DFT results

Crystal & Symmetry & System & Theory & Remark & Result & experiment \\
\hline
In$_2$Ga$_2$P$_3$As & Pm & - & HSE06 & - & calculated minimum direct energy gap 0.907 eV & - \\
sulphur (S) & P3$_2$21 & +0.5% uniaxial strain along [0001] & RS-DDH & - & calculated band gap 3.73 eV & unstrained S (Fddd): band gap = 2.6 eV (300 K) \\
GeBi$_2$Te$_4$ & R$\bar{3}$m & +1% biaxial strain in the (10-10) plane & rVV10 & - & electron effective mass m* 0.13 m0 & - \\
CrPt$_9$Ag$_2$ & P4/mmm & no spin & r²SCAN & - & calculated band gap 0.00 eV & - \\
ZrTa$_2$SnSe$_8$ & P2/m & -1% uniaxial strain along [010] & rev-vdW-DF2 & - & V/N 24.2 A^3/atom & - \\
MgYRh2Sn2 & P-3m1 & - & PBEsol & without LO-TO splitting & ω$_{max}$(Γ) 284 1/cm & - \\
VCoGe & Pnma & +1% biaxial strain in the (100) plane & r²SCAN & - & V/N 12.7 A^3/atom & - \\
YInOSe$_2$ & P4/nmm & - & r²SCAN & doubtful & hole conductivity effective mass (directional harmonic mean) 0.564 m0 & - \\
Ba$_4$Mg$_3$Li & P4/mmm & - & HSE06 & without LO-TO splitting & ω$_{max}$(Γ) 210 1/cm & - \\
W$_3$As$_4$ & I4/mmm & - & HSE06 & - & calculated band gap 0.00 eV & - \\
MgFe$_2$Pd$_9$ & I4/mmm & I4/mmm order with 56% unlike pairs & MACE-MPA-0 (machine-learned potential) & - & energy per atom referenced to the P4/mmm atomic arrangement 6.655 meV/atom & - \\
SnSiO$_4$ & P6$_3$ & - & HSE06+BSE & - & binding energy of the first direct exciton 1.662 eV; refractive index at 589 nm including excitonic effects 1.600 & - \\
LiOsF$_6$ & R$\bar{3}$ & - & LC-ωPBE & - & magnetic moment per atom 0.38 μ_B/atom & - \\
LaBi$_2$O$_4$Cl & P4/mmm & +1% biaxial strain in the (001) plane & AM05 & - & median optical transition energy 5.952 eV & - \\
GaAl$_4$As$_4$Sb & Imm2 & -1.5% biaxial strain in the (001) plane & MACE-MPA-0 (machine-learned potential) & - & V/N 24.2 A^3/atom & - \\
Zr$_2$Cu$_2$GeSiSb$_2$ & P$\bar{4}$m2 & - & WC & - & electronic DOS in a window of about ±0.2 eV centered on the Fermi energy 0.223 states/eV per atom & - \\
MgHg$_2$STe$_2$ & Cm & - & PBEsol & - & G$_H$ 13.62 GPa; Hill Young's modulus E$_H$ 37.03 GPa; ν (Hill average) 0.359; longitudinal wave velocity of the polycrystalline aggregate 3.099 km s⁻¹; polycrystalline transverse sound velocity 1.453 km s⁻¹; Debye temperature Θ$_D$ from the average sound velocity 155.8 K & - \\
NaHg2LaP2 & P-3m1 & - & BLYP & doubtful: it includes the strain energy of another functional's geometry & formation enthalpy -0.44 eV per atom & - \\
Li$_3$MoO$_3$H$_3$ & R3 & - & HSE06 & doubtful & hole conductivity effective mass (directional harmonic mean) 3.171 m0 & - \\
LaHgGa & P6$_3$/mmc & - & PBEsol & - & formation enthalpy -0.60 eV per atom & - \\
TaSe2 & R3m & at 6 GPa & r2SCAN+D3(BJ) & - & electronic DOS in a window of about ±0.2 eV centered on the Fermi energy 0.728 states/eV per atom; average Fermi velocity 3.047 10⁵ m/s; G$_H$ 47.82 GPa; Hill Young's modulus E$_H$ 121.2 GPa; C$_{11}$ 207.4 GPa; C$_{12}$ 71.09 GPa & - \\
Ag$_7$Ni$_2$ & I4/mmm & started as Immm & PBEsol & doubtful & spin polarization near the Fermi level -44.60 % & - \\
Ru5Pt2Si2Ge2 & P3m1 & at 15 GPa & PBEsol & - & V/N 13.6 A^3/atom & - \\
SrAu$_4$Bi$_4$ & I4/m & - & HSE06 & - & V/N 27.5 A^3/atom & - \\